Task: estimate the r2SCAN+rVV10 result for the reaction Al(CH3)3(g) + H* → Al(CH3)2* + CH4(g) (exchange with a surface group; the two bonds swap partners) at a surface C atom on 4H-SiC(000-1):H surface (0.98 nm² cell) (remark: not checked against measurements).
Answer: activation energy from the adsorbed state 1.32 eV, energy of the transition state with respect to the infinitely separated reactants 0.85 eV, reverse activation energy relative to the adsorbed products 1.72 eV and overall Ea (max. rise from any state to a later state, incl. desorption) 1.32 eV